Within DFT-PBEsol, tetragonal ErNi2Ge2 (erbium nickel germanide) (#139) (remark: doubtful) is found to have a density of states within about 0.2 eV of the Fermi level of 1.712 states/eV per atom and a spin polarisation near the Fermi level of -60.04 %.

Within DFT-r2SCAN, a neutral Al monovacancy (next to 4 P) in orthorhombic Al2GaP2Sb (#44) (supercell of 30 atoms) is found to have a mean outward shift of the defect site's first shell of neighbours of -0.035 Å and a largest shift of a host atom of 0.118 Å.

Within OFR2, a 2D sheet of monoclinic MoNbSe2Te2 (#8) (1 layer thick) (remark: doubtful) is found to have a work function of 4.94 eV.

tetragonal Ba8Bi4CaN4Sr3 (#139) was studied in DFT-r2SCAN, where its energy of mixing from Ba2SrNBi and Ba2CaNBi in the P4/mmm structure equals 0.217 meV/atom.

Within DFT-r2SCAN, a neutral Pd monovacancy in tetragonal intermetallic La2Pd2Bi (#127) (supercell of 30 atoms) is found to have a density of states within about 0.4 eV of the Fermi level of 0.588 states/eV per atom.

Within DFT (LDA), a (100) slab of intermetallic ZrTiAg (~9 Å thick) is found to have a density of states within about 0.2 eV of the Fermi level of 1.233 states/eV per atom.

rhombohedral BaPbTa15O32 (barium lead tantalum oxide) (#146) was studied in HSEsol, where its volume equals 12.5 Å³/atom.

Ni substituting for Sn in IrSn (P-3m1) (1 in 18) was studied in PET-OMat-S (machine-learned potential), where its substitution energy equals 2.45 eV.

The (0 0 1) surface of monoclinic Ca3Ag2F8 (calcium silver fluoride) (#10) (9.6 Å thick film) was studied in SevenNet-0 (machine-learned potential), where its surface energy equals 0.26 J/m2.

A sheet of WMo4Se10 (Cm) (2 layers) was studied in rVV10 (remark: doubtful), where its electron affinity equals 4.09 eV.

The (1 1 0) surface of tetragonal TiTe4 (titanium telluride) (#124) (18.2 Å thick film) was studied in mBEEF, where its computed band gap equals 0.00 eV.

Within PET-OMat-S (machine-learned potential), neutral antisite Ge on the Ca sublattice in trigonal Ca3AuAl3Ge2 (calcium gold aluminum germanide) (#157) (27-atom supercell, referenced to the pure elements) is found to have a defect formation energy of 2.23 eV.

Within r2SCAN+rVV10, a Nb-on-Ga substitution in rhombohedral InGaZnO4 (indium gallium zinc oxide) (#160) (1 out of 4) (remark: doubtful: the moment doesn't fit the electron count, so bands are partly filled on this k-mesh) is found to have a net spin moment of the cell of 1.284 μB and a largest spin moment on one atom of 0.654 μB.

PbGe2Se2Te (Cm) was studied in MACE-MPA-0 (machine-learned potential), where its volume equals 27.4 Å³/atom.

rhombohedral intermetallic Sc4Zn3Al (#166) was studied in HSE03, where its density of states within about 0.4 eV of the Fermi level equals 0.553 states/eV per atom.

Co3Ag2 (P3m1) was studied in PBEsol+DMFT, where its largest lasting moment of a d shell in the paramagnet equals 1.545 μB and its largest instantaneous moment of a d shell equals 1.854 μB.